Compound & Space group & Case & Functional & Remark & Result & experiment \\
\hline
tetragonal IrNi3Y2Ge4 & P-4m2 & - & r²SCAN & - & lattice constant a 4.038 Å; lattice constant c 9.875 Å & - \\
monoclinic Sn2Mg2P3As & C2 & In(Mg) center, 1/12 substitution & r²SCAN & - & lattice constant a 13.10 Å; lattice constant b 5.939 Å; lattice constant c 5.966 Å; mean distance from the doped site to its 4 nearest neighbours 2.599 Å; change in volume per atom 0.930 % & - \\
Y2PdGa & P21/m & Zn substituting for Pd, 1 in 8 & r²SCAN & - & lattice constant a 5.912 Å; lattice constant b 4.444 Å; lattice constant c 7.640 Å; mean distance from the doped site to its 9 nearest neighbours 3.010 Å; change in volume per atom 0.648 % & - \\
tetragonal RbCs3Br4 & I4/mmm & - & r²SCAN & - & lattice constant a 7.235 Å; lattice constant c 14.45 Å & - \\
hexagonal Mo3Mg2O8 & P63mc & Zr(Mg) center (4-fold site), 1/4 substitution & r²SCAN & doubtful: this method may have relaxed the cell to another structure than the given one & lattice constant a 5.866 Å; lattice constant c 9.987 Å; mean distance from the doped site to its 4 nearest neighbours 2.080 Å; change in volume per atom 0.346 % & - \\
tetragonal Al3GaSb4 & I-42m & Bi(Sb) center, 1/20 substitution & r²SCAN & - & lattice constant a 6.175 Å; lattice constant c 12.35 Å; mean distance from the doped site to its 4 nearest neighbours 2.729 Å; change in volume per atom 0.447 % & - \\
tetragonal AgRh2Se4 & I41/amd & I(Se) center, 1/16 substitution & r²SCAN & - & lattice constant a 7.524 Å; lattice constant c 10.66 Å; mean distance from the doped site to its 4 nearest neighbours 2.730 Å; change in volume per atom 1.911 % & - \\
hexagonal Ni7Cr & P-6m2 & Ag(Ni) center (site 1 of 3), 1/21 substitution & PBEsol & - & lattice constant a 4.956 Å; lattice constant c 4.026 Å; mean distance from the doped site to its 12 nearest neighbours 2.529 Å; change in volume per atom 2.531 % & - \\
trigonal MgBa2F6 & P-3m1 & O(F) center, 1/18 substitution & HSE06 & - & lattice constant a 5.789 Å; lattice constant c 4.519 Å; mean distance from the doped site to its nearest neighbour 2.068 Å; change in volume per atom 0.651 % & - \\
1T-PtTe2 & - & Re(Pt) center, 1/9 substitution & PBEsol & - & lattice constant a 4.032 Å; lattice constant c 5.179 Å; mean distance from the doped site to its 6 nearest neighbours 2.641 Å; change in volume per atom -0.081 % & - \\
monoclinic SnSi2Ge3 & C2/m & - & r²SCAN & - & lattice constant a 17.71 Å; lattice constant b 4.069 Å; lattice constant c 8.130 Å; density 4.577 g/cm³; mean distance to the nearest neighbour 2.423 Å; β of the conventional cell 103.4 ° & - \\
monoclinic Y4CNSe2 & P2/m & S(N) center, 1/4 substitution & r²SCAN & - & lattice constant a 6.510 Å; lattice constant b 3.758 Å; lattice constant c 6.880 Å; mean distance from the doped site to its 6 nearest neighbours 2.715 Å; change in volume per atom 2.438 % & - \\
trigonal GeSb4Te7 & - & B(Sb) center (site 2 of 2), 1/12 substitution & r2SCAN+rVV10 & - & lattice constant a 4.245 Å; lattice constant c 24.28 Å; mean distance from the doped site to its 6 nearest neighbours 3.121 Å; change in volume per atom -0.581 % & - \\
YInO3 & P63cm & Ge substituting for O (site 3 of 4), 1 in 18 & r²SCAN & - & lattice constant a 6.457 Å; lattice constant c 12.43 Å; mean distance from the doped site to its 4 nearest neighbours 2.547 Å; change in volume per atom 5.562 % & - \\
tetragonal Sn2Rh & I4/mcm & - & r²SCAN & - & lattice constant a 6.429 Å; lattice constant c 5.724 Å; density 9.554 g/cm³; mean distance to the nearest neighbour 2.801 Å; shortest distance between two atoms 2.801 Å & a = 6.398, c = 5.643 Å (CuAl2 type (C16), high-temperature modification, X-ray diffraction); Sn2Rh (CoGe2 type): density 9.39 g/cm³ (low-temperature form) \\
La4Zn3Bi8 & Fmm2 & - & PBEsol & - & lattice constant a 9.190 Å; lattice constant b 9.190 Å; lattice constant c 20.04 Å & - \\